Simulation summary

| formula | system | functional | remark | result |
|---|---|---|---|---|
| second intermediate in the aqueous cleavage of the Si-O bond of SiF-O at a corner of the cage Si4O6, whose other corners bear H (a cluster model of SiO2) by acid hydrolysis with H3O⁺ | 3 further explicit waters, etchant at 1 mol/L, associative path; at this point: adduct | B3LYP-D4/C-PCM | - | Si-O bond distance (bond to the leaving group) 1.728 Å |
| amorphous Al<sub>2</sub>O<sub>3</sub> surface with an OH density of 7.2 nm⁻² | reaction Mo(CO)6 → Mo(CO)5* + CO at a full inhibitor layer of ethanethiol (bound by EtSH + OH* → C2H5S* + H2O; 4.5 per nm²), less one molecule per cell,, cell footprint 1.11 nm², gas pressure set to 10 Pa | transition-state theory on rev-vdW-DF2//r2SCAN+rVV10 | not checked against measurements; one patch of a glass that a learned potential made; the slab has a lower form; with estimated vibrations | log₁₀ of the net reaction rate per surface site (s⁻¹) at 150 °C, side reactions ignored -9.6; log₁₀ of the net reaction rate per surface site (s⁻¹) at 250 °C, side reactions ignored -7.9; log₁₀ of the net reaction rate per surface site (s⁻¹) at 350 °C, side reactions ignored -6.8 |